Simulation summary

Compound & Space group & System & Method & Remark & Result & lab value \\
\hline
Al$_{6}$As$_{5}$Sb & C222 & - & r²SCAN & - & cell length a 5.763 Å; unit-cell edge length b 17.27 Å; cell length c 5.762 Å & - \\
MoP (molybdenum phosphide) & P$\bar{6}$m2 & - & r²SCAN & - & cell length a 3.236 Å; cell length c 3.180 Å & a = 3.23 Å (hP2) \\
VPt$_{2}$Se$_{4}$Te$_{2}$ & C2/m & substitutional I on the Te site ($\mathrm{I_{Te}}$), 1 of 6 replaced & r2SCAN+D3(BJ) & - & cell length a 6.637 Å; unit-cell edge length b 11.16 Å; cell length c 5.634 Å; average bond length at the dopant site (3 nearest neighbors) 2.728 Å; volume change per atom 2.465 % & - \\
CaMg2Al2N4 & Cm & O substituting for N (site 3 of 4), 3.12% O & r²SCAN & - & cell length a 11.29 Å; unit-cell edge length b 3.270 Å; cell length c 8.033 Å; average bond length at the dopant site (4 nearest neighbors) 2.020 Å; volume change per atom 0.552 % & - \\
Fr$_{2}$RbNbTe$_{4}$ (francium rubidium niobium telluride) & I$\bar{4}$2m & - & HSE06 & - & cell length a 9.447 Å; cell length c 8.905 Å; theoretical density 4.743 g cm⁻³; mean nearest-neighbour (NN) spacing 3.054 Å; shortest interatomic contact 2.616 Å & - \\
NiTa$_{2}$Se$_{6}$ (nickel tantalum selenide) & - & substitutional Bi on the Se site (BiSe) (site 2 of 3) in a sheet, 1 of 18 replaced & r²SCAN & - & cell length a 3.403 Å; unit-cell edge length b 18.59 Å; thickness between the outermost atoms 3.812 Å; average bond length at the dopant site (3 nearest neighbors) 2.871 Å; relative variation of the area per atom -0.006 % & - \\
cubic SrTiO$_{3}$ & Pm$\bar{3}$m & substitutional Pt on the Ti site (PtTi), 1 of 8 replaced & r²SCAN & - & cell length a 3.918 Å; average bond length at the dopant site (6 nearest neighbors) 1.989 Å; volume change per atom 0.389 % & - \\
Ag-Cu-Au compound Ag$_{10}$CuAu$_{3}$ & Pm & - & PBEsol & doubtful: the k-mesh, or the interpolation on it, may be too coarse & cell length a 4.945 Å; unit-cell edge length b 2.839 Å & - \\